DFT results

Q: What does revTPSS give for MnPd (Pm-3m, No. 221) (remark: not the ground state)?
A: The theoretical bandgap is 0.00 eV.
When MnPd (P4/mmm) is measured, the band gap is 0 eV (metallic, no gap).

Task: estimate the HSE06@PBE result for OSe5Sr2Zr2 (Amm2, No. 38).
Answer: theoretical bandgap 1.21 eV

Task: estimate the r²SCAN result for Mg7S6Se (Imm2, No. 44).
Answer: theoretical bandgap 3.62 eV

Task: estimate the LAK result for Cd2HgMg2S5 (R3m, No. 160) (under uniaxial strain of -2.25% in the [0001] direction, other dimensions fixed).
Answer: theoretical bandgap 1.68 eV